We ran r²SCAN on NaFeS2 (space group No. 122) and found that its incompressibility is 38 GPa.
When Cu3Co4O7 (space group No. 156) is calculated with r2SCAN+U, the incompressibility is 183 GPa.
When TaCoAs2 (space group Pnma) is calculated with PBEsol, the incompressibility is 160 GPa.
We ran r2SCAN+U on Cu3MgSi4O12 (space group No. 2) and found that its incompressibility is 83 GPa.
When Cd2TeSe (space group No. 122) is calculated with r2SCAN+rVV10, the incompressibility is 48 GPa.
When Y8CoRhPd6Sb8 (space group No. 216) is calculated with r2SCAN+rVV10, the incompressibility is 96 GPa.
We ran r²SCAN on CrMnFeC (space group Pna21) and found that its incompressibility is 152 GPa.
When Nb2Mn3Ga (space group No. 194) is calculated with r²SCAN, the incompressibility is 117 GPa.